First-principles data

DFT-HSE06 gives Mg2CdHgTe4 (P3m1, No. 156) (+2% (0001) biaxial strain, out-of-plane dimension fixed) a mean distance to the nearest neighbour of 2.852 Å, a shortest distance from Te to its first shell of neighbours of 2.831 Å and a longest distance from Te to its first shell of neighbours of 2.877 Å. DFT-r2SCAN predicts that MgCuO2 (Cmme, No. 67) (uniaxially strained by +3% along [010], zero transverse strain) has a mean distance to the nearest neighbour of 2.036 Å, a shortest distance from Cu to its first shell of neighbours of 1.945 Å and a longest distance from Cu to its first shell of neighbours of 2.118 Å. DFT-r2SCAN predicts that Li2Be2PSb (P4mm, No. 99) (using the Li2Be2PAs cell parameters) has a mean distance to the nearest neighbour of 2.358 Å and a mean distance from the Sb site to its 4 nearest neighbours of 2.429 Å. DFT-r2SCAN gives Mg2PtCu (I4/mmm, No. 139) (using the Mg2PtPd cell parameters) a mean distance to the nearest neighbour of 2.731 Å and a mean distance from the Cu site to its 12 nearest neighbours of 2.830 Å. DFT-HSE06 predicts that RbCdCl3 (P63/mmc, No. 194) (+1.5% (10-10) biaxial strain, out-of-plane dimension fixed) has a mean distance to the nearest neighbour of 2.847 Å, a shortest distance from Cl to its first shell of neighbours of 2.642 Å and a longest distance from Cl to its first shell of neighbours of 2.648 Å. DFT-r2SCAN gives Ga4AlBAs6 (P3m1, No. 156) (using the Ga4AlBP6 cell parameters) a mean distance to the nearest neighbour of 2.269 Å and a mean distance from the As site to its first shell of neighbours of 2.305 Å. DFT-PBEsol gives LaAlPb (I41md, No. 109) (using the LaAlGe cell parameters) a mean distance to the nearest neighbour of 2.728 Å and a mean distance from the Pb site to its 3 nearest neighbours of 2.472 Å. DFT-r2SCAN predicts that Hg6ZnS2Se5 (R3m, No. 160) (under +2.25% shear between [0001] and [1-100]) has a mean distance to the nearest neighbour of 2.577 Å, a shortest distance from Zn to its first shell of neighbours of 2.448 Å and a longest distance from Zn to its first shell of neighbours of 2.553 Å.